First-principles data

| crystal | symmetry | theory | result |
|---|---|---|---|
| In3GaBr4 | Pm | r2SCAN+rVV10 | formation energy -0.68 eV/atom |
| CuO2Pd | I4122 | r2SCAN meta-GGA | density 7.24 g/cm³; energy above competing phases 5 meV/atom; cohesive energy 4.13 eV/atom |